Simulation summary

With DD-r2SCAN, we obtain for a pair made of a substitutional F impurity at the O site and an Al vacancy defect (F_{O}–v_{Al}) in alpha-Al₂O₃ [R3̄c] (lowest-energy configuration for each charge state) (remark: its two charges lie on unlike sites or axes; not checked against measurements) a (1−/2−) charge transition level above the VBM of 2.83 eV, a ∂(ε(-1/-2) − E_VBM)/∂P of 5 meV/GPa and a d[EC − ε(-1/-2)]/dP of 46 meV/GPa. With r2SCAN+rVV10, we obtain for substitutional Se on the Mo site in freestanding 2H-MoSe₂ monolayer (remark: such values missed their lab check) a (1+/0) charge transition level above the VBM of 0.07 eV, a donor ionization energy (1+/0) of 1.50 eV, a (+1/0) charge transition level relative to the vacuum level of -5.51 eV, an acceptor ionization energy (0/1−) of 1.09 eV, a (0/1−) charge transition level below the CBM of 0.48 eV and a (0/-1) charge transition level relative to the vacuum level of -4.49 eV. Calculations on Cu-for-Zr substitution in a freestanding 1T-phase ZrS₂ monolayer with HSE06 (remark: such values missed their lab check) yield a (1+/0) charge transition level above the VBM of 0.96 eV, a donor ionization energy (1+/0) of 1.09 eV, a (+1/0) charge transition level relative to the vacuum level of -6.15 eV, an acceptor ionization energy (0/1−) of 1.12 eV, a (0/1−) charge transition level below the CBM of 0.93 eV and a (0/-1) charge transition level relative to the vacuum level of -5.99 eV. Calculations on As on Si's site next to interstitial C in diamond cubic Si [Fd-3m] (net spin 0 μB at charge +1 and 1 μB at charge 0, in a metastable form at charge 0) with DD-r2SCAN yield a (1+/0) charge transition level above the VBM of 0.68 eV and a donor ionization energy (1+/0) of 0.47 eV. With DD-r2SCAN, we obtain for a pair made of a substitutional Mg impurity at the Hf site and an O vacancy defect (Mg_{Hf}–v_{O}) in ferroelectric orthorhombic HfO₂ (lowest-energy configuration for each charge state) (remark: its two charges lie on unlike sites or axes; not checked against measurements) a (1−/2−) charge transition level above the VBM of 5.10 eV, a ∂(ε(-1/-2) − E_VBM)/∂P of -7 meV/GPa and a d[EC − ε(-1/-2)]/dP of 18 meV/GPa. With r2SCAN+rVV10 + spin-orbit coupling, we obtain for Nb on B's site in free-standing monolayer h-BN (remark: such values missed their lab check) a (2+/1+) charge transition level above the VBM of -1.67 eV, a (+2/+1) charge transition level relative to the vacuum level of -7.72 eV, a (1+/0) charge transition level above the VBM of 1.42 eV, a (+1/0) charge transition level relative to the vacuum level of -4.62 eV, an acceptor ionization energy (0/1−) of 4.16 eV and a (0/-1) charge transition level relative to the vacuum level of -1.88 eV. With HSE06, we obtain for substitutional Hf on the S site in freestanding 2H-WS₂ monolayer (remark: such values missed their lab check) a (1+/0) charge transition level above the VBM of 0.34 eV, a donor ionization energy (1+/0) of 2.03 eV and a (+1/0) charge transition level relative to the vacuum level of -5.78 eV. Calculations on O interstitial in amorphous In-Ga-Zn-O (In:Ga:Zn = 3:2:1) (at a site where it rests at charge 0 as a peroxide ion, with O bonded to In at 2.35 Å, In at 2.38 Å, In at 2.44 Å, and O bonded to In at 2.13 Å, In at 2.17 Å, In at 2.43 Å) with r2SCAN (remark: a learned potential made the glass; not checked against measurements, and a related check on crystals missed; one site in one model) yield a (0/2−) charge transition level above the VBM of 0.52 eV. With dielectric-dependent range-separated hybrid r2SCAN, we obtain for free-standing 2H-MoS₂ monolayer with an adsorbed Sb atom (remark: such values missed their lab check) a (1+/0) charge transition level above the VBM of 1.16 eV, a donor ionization energy (1+/0) of 1.59 eV, a (+1/0) charge transition level relative to the vacuum level of -5.50 eV, an acceptor ionization energy (0/1−) of 2.61 eV, a (0/1−) charge transition level below the CBM of 0.14 eV and a (0/-1) charge transition level relative to the vacuum level of -4.05 eV. With DD-RSH-CAM + a hydrogenic model with r2SCAN's band mass, we obtain for Na in an interstitial position (Naᵢ) in hexagonal GaN (remark: a lower state may be missing; this method missed its lab check) a (1+/0) charge transition level above the VBM of 3.61 eV and a donor ionization energy (1+/0) of 0.03 eV. With HSE06, we obtain for a substitutional Mo impurity at the Si site (Mo_{Si}) in 4H-SiC (site 2a, first coordination shell 4 × C, average site–C distance 1.88 Å) (remark: less sure for a partly filled d or f shell; the host's gap may be too narrow) a (2+/1+) charge transition level above the VBM of 0.55 eV, a (2+/1+) charge transition level below the CBM of 2.59 eV, a (1+/0) charge transition level above the VBM of 1.19 eV and a donor ionization energy (1+/0) of 1.95 eV. Calculations on Ir in an interstitial position (Irᵢ) in zinc-blende GaAs [F4̄3m] (total magnetization (μB): 1 for q = 0, 0 for q = -1) with DD-r2SCAN yield an acceptor ionization energy (0/1−) of 1.06 eV and a (0/1−) charge transition level below the CBM of 0.29 eV.